Calculations on a neutral missing germanium atom (V_Ge) (site 5 of 8) in TaW2MoGe8 (Pm) (relative to the pure elements, supercell of 24 atoms) with DFT-PBEsol yield a ΔEf of 1.9 eV.

With DFT (r2SCAN), we obtain for a neutral Ga vacancy (site 2 of 8) in Ga8As7Sb (Pm) (32-atom cell, from the pure elements) a ΔEf of 3.2 eV.

With DFT (r2SCAN), we obtain for a neutral missing phosphorus atom (V_P) (site 4 of 5) in In7P5Sb2 (P1) (relative to the pure elements, supercell of 28 atoms) a ΔEf of 2.7 eV.

Calculations on neutral antisite indium on the phosphorus sublattice (In_P) (next to 4 Ga) in InGa3P3Sb (Pm) (relative to the pure elements, supercell of 32 atoms) with DFT (r2SCAN) yield a ΔEf of 1.9 eV.

With vdW-DF, we obtain for neutral antisite aluminum on the gallium sublattice (Al_Ga) (site 2 of 3) in Ga3AlN4 (R3m) (relative to the pure elements, supercell of 32 atoms) (remark: doubtful: it includes the strain energy of another functional's geometry) a ΔEf of -2.4 eV.

Calculations on neutral antisite zinc on the mercury sublattice (Zn_Hg) (site 3 of 3) in CdHg6ZnS8 (P-42m) (relative to the pure elements, supercell of 32 atoms) with MACE-MPA-0 (machine-learned potential) yield a ΔEf of -1.1 eV.

With hybrid DFT (HSE06), we obtain for a neutral missing manganese atom (V_Mn) in MnPt4Pd3 (I4/mmm) (relative to the pure elements, supercell of 32 atoms) (remark: doubtful: it includes the strain energy of another functional's geometry) a ΔEf of 3.5 eV.

With hybrid DFT (HSE06), we obtain for a neutral Ag vacancy (13-fold site) in Ag2Sn (P-62m) (27-atom cell, Sn-rich) (remark: doubtful: it includes the strain energy of another functional's geometry) a ΔEf of 0.3 eV.